Simulation summary

crystal; case; functional; vibrational wavenumber in the harmonic approximation using a cell with 64 sites and a single k point [cm-1]
diamond cubic Si; defect pair of tellurium at a substitutional site and interstitial oxygen, charge +1, Cs symmetry, local vibrational mode: the 2nd highest of 2, mostly of atoms other than the defect's O; RPBE at r2SCAN's lattice; 620